First-principles data

Calculations on a free-standing (001) slab of polar orthorhombic (Pca21) Hf₀.₅Zr₀.₅O₂ with 6 cation layers (polar axis c, Hf and Zr in alternate planes, 1×2 cell, with 2 × (OH⁻ added on the positive face and H⁺ added on the negative face), doped with 2 Gd for Hf and 1 O vacancy per 53 Å² cell, dopants in the outermost cation layer at the polarization's negative face) with r²SCAN+rVV10 (remark: this method missed its lab check; the doped film is only metastable with the dopants in the middle) yield a segregation energy (mid-film reference, negative values favorable) of -0.603 eV per Gd.